Calculated properties

trigonal AlInN₂ [#156] / HSE06 hybrid DFT / calculated widest gap near the Fermi level 2.095 eV / calculated gap between filled and empty levels 2.095 eV; vs measured: Al0.5In0.5N (alloy, wurtzite, P63mc): optical gap = 2.56 eV (film, sputtered on sapphire, degenerate n-type 10^20-10^21 cm-3, Burstein-Moss shifted)
monoclinic Pt₂IrB₂(001) surface [#12], film thickness 10.8 Å / GGA-PBEsol / surface energy 1.88 J/m2
tetragonal Ru₃Ti₂Sc [#123], point defect V_Ru⁰ (next to 6 Ru and 8 Ti), vs. pure elements, 54 atoms/cell / HSE06 hybrid DFT (remark: doubtful: it includes the strain energy of another functional's geometry) / formation energy 3.56 eV
tetragonal SnCu₃Pt₄ [#139] / SevenNet-0 (machine-learned potential) (remark: without LO-TO splitting) / highest zone-center phonon frequency 176 cm-1